Calculated properties

r2SCAN+rVV10 gives Pd2PtTeS4Se (space group P1) (remark: doubtful: it includes the strain energy of another functional's geometry) a ΔH_mix relative to Pt₃TeS₄Se (R3) and Pd₃TeS₄Se (R3) of 4.005 meV atom⁻¹.